Calculated properties

Q: What does Meep, on r2SCAN+U with the gap of HSE06 give for CrVO$_{4}$-III (gap: HSE06, wavelength: 193, period: 100, width: 30, height: 300)?
A: The wire grid polarizer transmission (193 nm) is 6 %.